At the DFT-PBEsol level, Ir at the Σ13 (510)[001] symmetric tilt grain boundary in bcc Mo (solute coverage of one atom per 0.76 nm²) (remark: the same calculation in r2SCAN missed its lab check) shows a segregation energy from a substitutional site in bulk Mo (negative if bound) (most stable site) of -0.93 eV. According to r2SCAN+rVV10, Re at the coincidence interface between Mo(110) and bilayer graphene (solute density one per 1.12 nm², 16:22 coincidence cell, 6.2° rotation, graphene strained by -0.1% and -2.6%) (remark: not checked against measurements; an idealized interface, with no sites tried inside the graphene) has a segregation energy from a substitutional site in bulk Mo (negative if bound) (most stable site) of -0.04 eV.